Calculated properties

Task: estimate the HSE06@PBE result for SnSi<sub>9</sub> [I-4, no. 82].
Answer: calculated smallest direct gap 1.764 eV

Q: What does GLLB-SC give for 2H-WTe<sub>2</sub> (+0.75% [1-100] uniaxial strain)?
A: The calculated smallest direct gap is 1.183 eV.